compound  space group  system  functional  volume per atom [Å^3/atom]
tetragonal Na2HgI4  I-4  -  r²SCAN  43.7
rhombohedral HfGe4SiN8  R3m  +0.8% biaxial strain in the (10-10) plane  PBEsol  10.4